MnTcO3 (Pnma), transition: Néel by r2SCAN+U fit to orders, Monte Carlo -> Néel temperature T_N from a fit to the energies of magnetic orderings 336 K